Relaxed structures from a DFT study of an Al vacancy near the interface of pseudomorphic Al0.5Ga0.5N on GaN(0001)

They can include metastable forms and reference structures, such as a clean host or a free molecule. Learned potentials proposed many of the starting structures, and made any amorphous part.

A periodic cell (Al79Ga240N320, net moment 3 μB), relaxed in HSE06:
639
Lattice="12.7344 11.0283 0 -12.7344 11.0283 0 0 0 25.6158" pbc="T T T"
N 0.002 1.839 0.723
N -4.778 4.594 0.682
N -1.591 4.597 0.726
N 1.589 4.595 0.681
N 4.777 4.597 0.727
N -6.37 7.351 0.682
N -3.182 7.354 0.727
N -0.003 7.352 0.683
N 3.185 7.354 0.727
N 6.364 7.352 0.682
N -11.141 10.111 0.723
N -7.962 10.108 0.681
N -4.774 10.111 0.727
N -1.594 10.109 0.682
N 1.593 10.111 0.727
N 4.773 10.109 0.682
N 7.96 10.111 0.727
N 11.14 10.108 0.681
N -9.554 12.865 0.678
N -6.366 12.868 0.727
N -3.186 12.866 0.682
N 0.001 12.868 0.727
N 3.181 12.866 0.682
N 6.368 12.868 0.727
N 9.548 12.866 0.682
N -4.778 15.623 0.682
N -1.59 15.625 0.727
N 1.589 15.622 0.682
N 4.777 15.625 0.727
N -3.182 18.382 0.727
N -0.003 18.379 0.682
N 3.185 18.382 0.726
Ga -3.189 3.674 1.335
Ga 0.004 3.679 1.346
Ga 3.178 3.673 1.333
Ga -4.781 6.431 1.335
Ga -1.588 6.437 1.348
Ga 1.586 6.431 1.335
Ga 4.78 6.437 1.348
Ga -9.547 9.194 1.346
Ga -6.373 9.188 1.335
Ga -3.179 9.194 1.349
Ga -0.006 9.188 1.335
Ga 3.188 9.194 1.349
Ga 6.361 9.188 1.335
Ga 9.555 9.194 1.348
Ga -7.965 11.945 1.333
Ga -1.597 11.945 1.335
Ga 4.77 11.945 1.335
Ga 11.138 11.945 1.333
Ga -11.138 11.95 1.346
Ga -4.771 11.951 1.348
Ga 1.596 11.951 1.349
Ga 7.963 11.951 1.348
Ga -6.363 14.708 1.348
Ga -3.189 14.702 1.335
Ga 0.004 14.708 1.348
Ga 3.178 14.702 1.335
Ga 6.371 14.708 1.348
Ga -4.781 17.459 1.335
Ga -1.587 17.465 1.348
Ga 1.586 17.459 1.334
Ga 4.78 17.465 1.348
Ga -0.005 20.216 1.333
N -3.186 3.675 3.295
N 0.001 3.677 3.302
N 3.181 3.675 3.294
N -4.778 6.432 3.296
N -1.591 6.435 3.304
N 1.589 6.433 3.295
N 4.776 6.435 3.304
N -9.55 9.192 3.302
N -6.37 9.189 3.295
N -3.182 9.192 3.304
N -0.003 9.19 3.296
N 3.185 9.192 3.304
N 6.364 9.19 3.296
N 9.552 9.192 3.303
N -11.142 11.949 3.302
N -7.962 11.947 3.294
N -4.774 11.949 3.304
N -1.594 11.947 3.296
N 1.593 11.949 3.304
N 4.773 11.947 3.296
N 7.96 11.949 3.304
N 11.14 11.947 3.294
N -6.366 14.706 3.304
N -3.186 14.704 3.296
N 0.001 14.706 3.304
N 3.181 14.704 3.296
N 6.368 14.706 3.304
N -4.778 17.461 3.296
N -1.591 17.463 3.304
N 1.589 17.461 3.295
N 4.776 17.463 3.304
N -0.003 20.218 3.294
Ga -0.002 1.838 3.93
Ga -4.775 4.596 3.934
Ga -1.593 4.595 3.93
Ga 1.592 4.596 3.933
Ga 4.773 4.595 3.93
Ga -6.367 7.353 3.934
Ga -3.185 7.352 3.931
Ga 0 7.353 3.934
Ga 3.182 7.352 3.931
Ga 6.367 7.353 3.934
Ga -11.144 10.109 3.93
Ga -7.959 10.11 3.933
Ga -4.777 10.109 3.931
Ga -1.592 10.11 3.935
Ga 1.59 10.109 3.931
Ga 4.775 10.11 3.935
Ga 7.957 10.109 3.931
Ga 11.143 10.11 3.933
Ga -9.551 12.867 3.933
Ga -6.369 12.866 3.93
Ga -3.183 12.867 3.935
Ga -0.002 12.866 3.931
Ga 3.184 12.867 3.935
Ga 6.365 12.866 3.931
Ga 9.551 12.867 3.933
Ga -4.775 15.624 3.934
Ga -1.594 15.623 3.931
Ga 1.592 15.624 3.934
Ga 4.774 15.623 3.931
Ga -3.185 18.38 3.931
Ga 0 18.381 3.933
Ga 3.182 18.38 3.93
N -0.001 1.838 5.889
N -4.776 4.596 5.892
N -1.593 4.595 5.89
N 1.591 4.596 5.891
N 4.774 4.595 5.89
N -6.368 7.352 5.892
N -3.185 7.352 5.89
N -0.001 7.353 5.892
N 3.182 7.353 5.89
N 6.366 7.353 5.892
N -11.144 10.109 5.889
N -7.96 10.11 5.891
N -4.777 10.109 5.89
N -1.593 10.11 5.892
N 1.59 10.11 5.891
N 4.774 10.11 5.892
N 7.957 10.109 5.89
N 11.142 10.109 5.891
N -9.552 12.867 5.891
N -6.369 12.866 5.89
N -3.184 12.867 5.892
N -0.001 12.866 5.891
N 3.183 12.867 5.893
N 6.366 12.866 5.891
N 9.55 12.867 5.891
N -4.776 15.624 5.892
N -1.593 15.623 5.891
N 1.591 15.623 5.892
N 4.774 15.623 5.891
N -3.185 18.38 5.89
N -0.001 18.381 5.891
N 3.182 18.38 5.89
Ga -3.185 3.677 6.524
Ga -0.002 3.676 6.523
Ga 3.183 3.676 6.524
Ga -4.776 6.433 6.525
Ga -1.593 6.433 6.524
Ga 1.591 6.434 6.523
Ga 4.774 6.433 6.524
Ga -9.553 9.19 6.523
Ga -6.368 9.19 6.523
Ga -3.185 9.19 6.524
Ga -0.001 9.191 6.525
Ga 3.182 9.19 6.524
Ga 6.366 9.191 6.524
Ga 9.549 9.19 6.523
Ga -11.144 11.947 6.523
Ga -7.96 11.948 6.524
Ga -4.777 11.947 6.524
Ga -1.593 11.948 6.525
Ga 1.59 11.947 6.525
Ga 4.774 11.948 6.525
Ga 7.957 11.947 6.524
Ga 11.142 11.948 6.523
Ga -6.369 14.704 6.523
Ga -3.185 14.705 6.525
Ga -0.002 14.704 6.525
Ga 3.183 14.705 6.525
Ga 6.366 14.704 6.524
Ga -4.776 17.462 6.525
Ga -1.594 17.461 6.524
Ga 1.591 17.461 6.524
Ga 4.774 17.461 6.524
Ga -0.001 20.219 6.523
N -3.185 3.676 8.481
N -0.002 3.676 8.483
N 3.183 3.676 8.481
N -4.776 6.433 8.482
N -1.593 6.434 8.484
N 1.59 6.435 8.48
N 4.773 6.434 8.483
N -9.553 9.189 8.483
N -6.367 9.19 8.48
N -3.185 9.19 8.484
N -0.001 9.191 8.482
N 3.182 9.191 8.484
N 6.365 9.19 8.482
N 9.548 9.189 8.482
N -11.145 11.947 8.484
N -7.96 11.948 8.481
N -4.777 11.947 8.483
N -1.593 11.948 8.482
N 1.59 11.948 8.485
N 4.774 11.948 8.482
N 7.957 11.947 8.483
N 11.141 11.948 8.481
N -6.369 14.704 8.483
N -3.185 14.704 8.482
N -0.002 14.704 8.485
N 3.182 14.705 8.483
N 6.366 14.704 8.485
N -4.777 17.461 8.482
N -1.594 17.461 8.484
N 1.591 17.461 8.481
N 4.774 17.461 8.484
N -0.001 20.218 8.481
Ga -0.003 1.837 9.116
Ga -4.776 4.596 9.115
Ga -1.595 4.595 9.116
Ga 1.591 4.597 9.111
Ga 4.774 4.595 9.116
Ga -6.367 7.352 9.115
Ga -3.186 7.352 9.118
Ga 0 7.353 9.115
Ga 3.181 7.352 9.117
Ga 6.366 7.353 9.115
Ga -11.145 10.108 9.116
Ga -7.958 10.109 9.111
Ga -4.778 10.109 9.117
Ga -1.592 10.11 9.115
Ga 1.589 10.109 9.118
Ga 4.775 10.11 9.115
Ga 7.956 10.108 9.117
Ga 11.141 10.109 9.111
Ga -9.551 12.867 9.114
Ga -6.369 12.866 9.116
Ga -3.184 12.867 9.115
Ga -0.003 12.866 9.118
Ga 3.183 12.867 9.116
Ga 6.364 12.866 9.118
Ga 9.549 12.867 9.113
Ga -4.776 15.624 9.116
Ga -1.595 15.622 9.118
Ga 1.591 15.624 9.116
Ga 4.773 15.622 9.118
Ga -3.187 18.379 9.117
Ga -0.001 18.38 9.114
Ga 3.181 18.379 9.116
N -0.005 1.837 11.078
N -4.774 4.596 11.073
N -1.597 4.595 11.076
N 1.592 4.599 11.066
N 4.772 4.595 11.075
N -6.366 7.352 11.072
N -3.188 7.351 11.078
N 0 7.355 11.072
N 3.179 7.352 11.078
N 6.367 7.354 11.072
N -11.147 10.107 11.078
N -7.956 10.108 11.066
N -4.779 10.108 11.078
N -1.591 10.111 11.072
N 1.588 10.108 11.078
N 4.775 10.111 11.072
N 7.954 10.108 11.077
N 11.14 10.108 11.067
N -9.551 12.867 11.073
N -6.37 12.865 11.075
N -3.183 12.867 11.072
N -0.004 12.865 11.078
N 3.184 12.868 11.073
N 6.363 12.865 11.078
N 9.549 12.868 11.07
N -4.776 15.624 11.073
N -1.597 15.621 11.078
N 1.592 15.625 11.073
N 4.772 15.621 11.078
N -3.189 18.378 11.077
N 0 18.379 11.07
N 3.18 18.377 11.076
Ga -3.187 3.674 11.716
Ga 0 3.681 11.699
Ga 3.179 3.679 11.708
Ga -4.778 6.431 11.716
Ga -1.591 6.435 11.704
Ga 1.588 6.433 11.715
Ga 4.775 6.435 11.704
Ga -9.547 9.189 11.699
Ga -6.37 9.188 11.715
Ga -3.183 9.192 11.704
Ga -0.004 9.19 11.715
Ga 3.184 9.192 11.704
Ga 6.362 9.189 11.715
Ga 9.549 9.19 11.703
Ga -11.144 11.947 11.7
Ga -7.959 11.943 11.708
Ga -4.775 11.948 11.704
Ga -1.596 11.946 11.715
Ga 1.592 11.949 11.705
Ga 4.771 11.946 11.715
Ga 7.958 11.948 11.704
Ga 11.135 11.943 11.71
Ga -6.368 14.705 11.706
Ga -3.189 14.702 11.716
Ga 0 14.706 11.705
Ga 3.18 14.703 11.716
Ga 6.368 14.705 11.705
Ga -4.781 17.459 11.715
Ga -1.593 17.461 11.704
Ga 1.588 17.46 11.716
Ga 4.777 17.462 11.704
Ga -0.008 20.215 11.71
N 0.032 3.699 13.65
N -9.516 9.207 13.65
N -3.212 3.658 13.685
N 3.148 3.665 13.671
N -4.805 6.415 13.683
N 1.56 6.419 13.683
N -1.562 6.453 13.659
N 4.803 6.452 13.659
N -6.396 9.171 13.683
N -3.153 9.209 13.659
N -0.031 9.175 13.683
N 3.212 9.21 13.659
N 6.334 9.173 13.683
N 9.576 9.205 13.658
N -7.988 11.923 13.671
N -1.623 11.931 13.683
N 4.743 11.931 13.683
N 11.106 11.924 13.673
N -11.117 11.963 13.667
N -4.746 11.965 13.659
N 1.621 11.966 13.659
N 7.987 11.964 13.658
N -6.342 14.72 13.661
N -3.217 14.686 13.683
N 0.029 14.723 13.66
N 3.152 14.688 13.684
N 6.398 14.721 13.659
N -4.809 17.442 13.683
N 1.561 17.446 13.685
N -1.565 17.477 13.658
N 4.807 17.478 13.659
N -0.039 20.199 13.673
Al -9.554 12.865 14.239
Ga 0.004 1.836 14.261
Al -4.776 4.593 14.265
Ga -1.588 4.598 14.278
Al 1.589 4.598 14.262
Ga 4.772 4.597 14.28
Al -6.367 7.349 14.264
Ga -3.182 7.355 14.277
Al -0.003 7.355 14.264
Ga 3.185 7.356 14.277
Al 6.363 7.352 14.264
Ga -11.143 10.114 14.26
Al -7.959 10.107 14.262
Ga -4.773 10.111 14.277
Al -1.594 10.11 14.264
Ga 1.593 10.113 14.277
Al 4.772 10.11 14.264
Ga 7.958 10.11 14.277
Al 11.136 10.106 14.258
Ga -6.368 12.865 14.28
Al -3.186 12.865 14.264
Ga 0.001 12.869 14.278
Al 3.181 12.867 14.264
Ga 6.368 12.867 14.277
Al 9.548 12.864 14.264
Al -4.781 15.621 14.265
Ga -1.592 15.624 14.278
Al 1.589 15.624 14.265
Ga 4.778 15.624 14.277
Ga -3.185 18.379 14.277
Al -0.005 18.38 14.264
Ga 3.188 18.383 14.278
N -9.373 12.97 16.101
N -0.208 1.991 16.167
N -4.809 4.576 16.162
N -1.577 4.639 16.237
N 1.559 4.592 16.162
N 4.811 4.631 16.238
N -6.395 7.329 16.162
N -0.034 7.342 16.162
N 6.335 7.339 16.161
N -3.159 7.377 16.236
N 3.213 7.377 16.237
N -11.115 9.852 16.166
N -7.979 10.083 16.162
N -4.743 10.126 16.236
N -1.624 10.093 16.161
N 1.62 10.129 16.236
N 4.741 10.093 16.161
N 7.982 10.125 16.236
N 11.096 10.082 16.159
N -3.211 12.846 16.161
N 3.149 12.848 16.161
N 9.493 12.847 16.161
N -6.32 12.881 16.238
N 0.029 12.883 16.236
N 6.388 12.881 16.236
N -4.809 15.604 16.162
N -1.568 15.632 16.236
N 1.559 15.603 16.162
N 4.807 15.631 16.236
N -0.046 18.34 16.161
N -3.16 18.392 16.237
N 3.228 18.372 16.237
Ga -3.193 3.672 16.804
Al 0.001 3.738 16.822
Ga 3.168 3.706 16.826
Ga -4.781 6.426 16.805
Ga 1.583 6.444 16.807
Al 4.783 6.448 16.802
Al -1.593 6.454 16.803
Al -9.497 9.161 16.822
Ga -6.364 9.179 16.807
Al -3.177 9.198 16.802
Ga -0.009 9.191 16.806
Al 3.187 9.199 16.801
Ga 6.354 9.187 16.806
Al 9.543 9.186 16.801
Ga -7.942 11.92 16.826
Al -4.76 11.949 16.802
Ga -1.598 11.944 16.805
Ga 4.761 11.943 16.805
Al 7.95 11.948 16.802
Ga 11.093 11.917 16.821
Al 1.596 11.952 16.801
Al -6.365 14.707 16.8
Ga -3.196 14.696 16.805
Al 0.004 14.707 16.8
Ga 3.174 14.698 16.805
Al 6.374 14.703 16.801
Al 4.792 17.449 16.803
Ga -4.79 17.454 16.805
Al -1.597 17.452 16.802
Ga 1.582 17.455 16.804
Ga -0.052 20.19 16.821
N 0.032 3.712 18.705
N -1.559 6.46 18.698
N 4.81 6.46 18.697
N -9.504 9.201 18.705
N -3.148 9.212 18.697
N 3.216 9.213 18.696
N 9.581 9.208 18.697
N -4.736 11.966 18.697
N 1.625 11.969 18.696
N 7.987 11.966 18.697
N -6.334 14.725 18.696
N 0.033 14.724 18.696
N 6.402 14.722 18.696
N -1.563 17.476 18.697
N 4.814 17.476 18.698
N -3.215 3.658 18.765
N 3.155 3.673 18.773
N -4.805 6.415 18.766
N 1.56 6.42 18.767
N -6.395 9.17 18.767
N -0.031 9.175 18.766
N 6.333 9.174 18.766
N -7.977 11.925 18.774
N -1.622 11.93 18.766
N 4.741 11.93 18.765
N 11.097 11.924 18.77
N -3.217 14.685 18.765
N 3.152 14.686 18.765
N -4.81 17.443 18.765
N 1.56 17.443 18.765
N -0.044 20.191 18.77
N -11.111 11.966 18.889
Ga -0.015 1.855 19.317
Al -4.782 4.592 19.334
Ga -1.59 4.609 19.339
Al 1.587 4.599 19.345
Ga 4.79 4.609 19.338
Al -6.371 7.347 19.336
Ga -3.177 7.361 19.337
Al -0.006 7.354 19.336
Ga 3.192 7.362 19.337
Al 6.362 7.352 19.335
Ga -11.137 10.089 19.317
Al -7.959 10.104 19.345
Ga -4.765 10.115 19.337
Al -1.597 10.108 19.335
Ga 1.6 10.117 19.336
Al 4.768 10.108 19.335
Ga 7.964 10.114 19.337
Al 11.131 10.103 19.343
Al -9.529 12.88 19.326
Ga -6.349 12.873 19.338
Al -3.187 12.863 19.336
Ga 0.009 12.872 19.335
Al 3.177 12.864 19.334
Ga 6.372 12.871 19.337
Al 9.536 12.864 19.337
Al -4.781 15.62 19.334
Ga -1.586 15.625 19.336
Al 1.586 15.619 19.333
Ga 4.785 15.625 19.336
Ga -3.178 18.383 19.336
Al -0.01 18.368 19.336
Ga 3.195 18.375 19.339
N -4.811 4.575 21.227
N 1.557 4.579 21.233
N -6.402 7.332 21.228
N -0.036 7.334 21.229
N 6.332 7.334 21.228
N -7.992 10.088 21.233
N -1.627 10.09 21.228
N 4.74 10.09 21.228
N 11.105 10.088 21.232
N -3.217 12.847 21.228
N 3.148 12.847 21.227
N 9.512 12.847 21.228
N -9.574 12.854 21.228
N -4.81 15.604 21.227
N 1.556 15.603 21.226
N -0.037 18.357 21.228
N 0.02 1.862 21.294
N -1.565 4.617 21.299
N 4.808 4.617 21.299
N -3.154 7.372 21.298
N 3.214 7.372 21.298
N -11.113 10.116 21.294
N -4.744 10.128 21.298
N 1.622 10.128 21.297
N 7.988 10.127 21.298
N -6.333 12.886 21.299
N 0.03 12.884 21.297
N 6.396 12.884 21.297
N -1.562 15.64 21.297
N 4.806 15.64 21.297
N -3.154 18.398 21.297
N 3.215 18.394 21.298
Al -11.138 11.951 21.843
Ga -3.195 3.671 21.866
Al 0.003 3.682 21.866
Ga 3.176 3.675 21.867
Ga -4.785 6.427 21.866
Al -1.588 6.439 21.868
Ga 1.581 6.431 21.868
Al 4.781 6.439 21.868
Al -9.545 9.191 21.866
Ga -6.375 9.183 21.868
Al -3.178 9.195 21.868
Ga -0.01 9.187 21.866
Al 3.188 9.195 21.867
Ga 6.356 9.186 21.866
Al 9.554 9.193 21.869
Ga -7.965 11.942 21.867
Ga -1.601 11.942 21.866
Ga 4.764 11.942 21.866
Ga 11.13 11.943 21.865
Al -4.768 11.951 21.868
Al 1.597 11.951 21.867
Al 7.962 11.951 21.868
Al -6.361 14.709 21.868
Ga -3.194 14.699 21.866
Al 0.005 14.708 21.866
Ga 3.173 14.699 21.865
Al 6.372 14.707 21.867
Ga -4.786 17.456 21.866
Al -1.588 17.463 21.867
Ga 1.581 17.454 21.866
Al 4.782 17.463 21.868
Ga -0.011 20.21 21.865
N -11.108 11.968 23.748
N -3.218 3.657 23.824
N 0.034 3.698 23.761
N 3.15 3.659 23.825
N -4.809 6.414 23.824
N 1.558 6.416 23.825
N -1.557 6.455 23.763
N 4.81 6.455 23.763
N -9.515 9.21 23.761
N -6.4 9.171 23.825
N -3.148 9.212 23.762
N -0.034 9.172 23.824
N 3.218 9.212 23.762
N 6.332 9.172 23.824
N 9.584 9.21 23.763
N -7.992 11.928 23.825
N -1.626 11.929 23.824
N 4.741 11.929 23.824
N 11.107 11.928 23.823
N -4.74 11.968 23.763
N 1.627 11.969 23.762
N 7.993 11.968 23.762
N -6.332 14.726 23.762
N -3.218 14.685 23.824
N 0.035 14.725 23.762
N 3.149 14.685 23.824
N 6.402 14.725 23.762
N -4.81 17.442 23.824
N 1.557 17.442 23.824
N -1.558 17.482 23.762
N 4.811 17.482 23.762
N -0.035 20.198 23.823
Ga 0.007 1.841 24.384
Al -4.779 4.593 24.399
Ga -1.587 4.599 24.39
Al 1.587 4.594 24.398
Ga 4.781 4.6 24.391
Al -6.371 7.35 24.4
Ga -3.179 7.356 24.391
Al -0.004 7.352 24.4
Ga 3.189 7.357 24.391
Al 6.363 7.351 24.399
Ga -11.138 10.115 24.384
Al -7.963 10.107 24.398
Ga -4.77 10.113 24.391
Al -1.596 10.108 24.4
Ga 1.597 10.114 24.391
Al 4.771 10.108 24.399
Ga 7.963 10.113 24.391
Al 11.138 10.107 24.398
Al -9.556 12.864 24.393
Ga -6.362 12.87 24.391
Al -3.187 12.865 24.399
Ga 0.005 12.87 24.391
Al 3.179 12.865 24.399
Ga 6.372 12.87 24.391
Al 9.547 12.865 24.399
Al -4.779 15.622 24.399
Ga -1.587 15.627 24.39
Al 1.588 15.622 24.399
Ga 4.78 15.627 24.391
Ga -3.179 18.384 24.391
Al -0.004 18.379 24.399
Ga 3.189 18.384 24.39
